Computed values

We ran PBEsol+DMFT on NbVAu2 (space group P4/mmm) (biaxially strained by +0.75% in the (110) plane) and found that its largest lasting magnetic moment of any d shell in the paramagnetic regime is 0.865 μB, its largest instantaneous d-shell moment m_inst is 2.114 μB and its quasiparticle mass enhancement factor m*/mb is 1.534.